First-principles data

At the HSE level, yttrium platinum gallium silicide (Y<sub>3</sub>PtGa<sub>3</sub>Si<sub>2</sub>) [P-62m, No. 189] shows a formation enthalpy of -0.92 eV/atom. At the LDA level, hexagonal β-CuCNS shows a formation enthalpy of 0.09 eV/atom. At the r²SCAN level, TlHSnF<sub>6</sub> [P1, No. 1] (remark: doubtful: it includes the strain energy of another functional's geometry) shows a formation enthalpy of -2.31 eV/atom. At the r²SCAN level, strontium indium iodide (SrIn<sub>2</sub>I<sub>4</sub>) [C2/m, No. 12] (remark: doubtful: it includes the strain energy of another functional's geometry) shows a formation enthalpy of -1.25 eV/atom. At the r2SCAN+SOC level, Cs2KPdCl5F [Cm] shows a formation enthalpy of -1.76 eV/atom. According to LDA, SrZnSO5 [C2/c] (remark: doubtful: it includes the strain energy of another functional's geometry) has a formation enthalpy of -1.89 eV/atom. According to r²SCAN, Al<sub>7</sub>P<sub>2</sub>AsSb<sub>4</sub> [R3m, No. 160] has a formation enthalpy of -0.38 eV/atom. At the BLYP level, the Ti-Zn-Co compound Ti<sub>3</sub>ZnCo<sub>2</sub> [P4/mmm, No. 123] (remark: doubtful: it includes the strain energy of another functional's geometry) shows a formation enthalpy of -0.30 eV/atom. At the PET-OMat-S+D3(BJ) (machine-learned potential) level, Al<sub>6</sub>AsN<sub>5</sub> [P31m, No. 157] shows a formation enthalpy of -1.20 eV/atom. At the GGA-PBEsol level, gold aluminum sulfide (AuAlS<sub>2</sub>) [I-42d, No. 122] shows a formation enthalpy of -0.60 eV/atom. According to WC, strontium cadmium tin oxide (SrCdSn<sub>2</sub>O<sub>6</sub>) [R3, No. 146] (remark: doubtful: it includes the strain energy of another functional's geometry) has a formation enthalpy of -1.99 eV/atom. At the SevenNet-0 (machine-learned potential) level, zirconium niobium oxide (ZrNb<sub>3</sub>O<sub>6</sub>) [R-3, No. 148] shows a formation enthalpy of -2.58 eV/atom. At the MS1 level, strontium gallium aluminum telluride (SrGaAlTe<sub>4</sub>) [P4/nbm, No. 125] shows a formation enthalpy of -0.86 eV/atom. According to OFR2, tin tantalum niobium oxide (SnTaNbO<sub>6</sub>) [Cm, No. 8] has a formation enthalpy of -2.46 eV/atom. At the GGA-PBEsol level, MgBaPO<sub>4</sub>F [C2/c, No. 15] shows a formation enthalpy of -2.99 eV/atom. According to revTPSS, sodium lithium tin oxide (Na<sub>2</sub>Li<sub>2</sub>SnO<sub>4</sub>) [C2/m, No. 12] (remark: doubtful: it includes the strain energy of another functional's geometry) has a formation enthalpy of -1.81 eV/atom.